RuCoAl2 [P4/mmm], P4/mmm order with 33% unlike pairs
functional: MACE-MPA-0 (machine-learned potential)
cell volume per atom: 13 Å³/atom

Mg2Ge2N3Cl3 [R3, #146], (10-10)-plane biaxial strain: +1.2%
functional: DFT-HSE06
calculated direct band gap: 3.027 eV

Ga2In4P3Sb3 [P3m1, #156]
functional: DFT (LDA)
remark: doubtful: it includes the strain energy of another functional's geometry
heat of formation: -0.1 eV atom⁻¹

hexagonal Gd2O3 [P-3m1, #164], ε_[1-100] = -4.5%, uniaxial
functional: rigid-ion Morse (force field)
softest optical mode frequency at q = 0 (negative if unstable): 82.26 cm⁻¹

Cr3Pr2Li2O10 [C2/m, #12]
functional: PBE+U
heat of formation: -2.6 eV atom⁻¹

W3MoTe8 [Imm2, #44]
functional: rev-vdW-DF2
lattice constant a: 3.536 angstrom
b-axis length: 28.19 angstrom
c lattice constant: 6.124 angstrom
ρ_calc: 9.076 g/cm³
average nearest-neighbor distance ⟨dNN⟩: 2.735 angstrom
d_min(Te–first shell): 2.732 angstrom

TaSF2 [P4/mmm], +1% biaxial strain in the (001) plane
functional: DFT (LDA)
electronic density of states near the Fermi level (within about 0.2 eV): 0.440 states/eV per atom
Fermi-surface average of vF: 5.245 10⁵ m/s
strain energy per atom: 3.805 meV/atom
⟨σ∥⟩ (tension positive): 3.059 GPa

Si3GeTa2 [F222]
functional: DFT-PBE
cell volume per atom: 17 Å³/atom

GaSe [P63/mmc, #194], initial structure: wurtzite
functional: DFT (LDA)
electronic density of states near the Fermi level (within about 0.2 eV): 0.331 states/eV per atom
Fermi-surface average of vF: 6.085 10⁵ m/s

CrPCl [P-6m2], at 6 GPa
functional: DFT (LDA)
electronic density of states near the Fermi level (within about 0.2 eV): 0.891 states/eV per atom
spin polarization near EF: 48.45 %
maximum atom-resolved spin moment: 3.349 μ_B

AlInPSb [P3m1, #156]
functional: PBE+D3(BJ)
compression modulus: 58 GPa

Sn2V [Fddd, #70]
functional: DFT-PBE
heat of formation: -0.1 eV atom⁻¹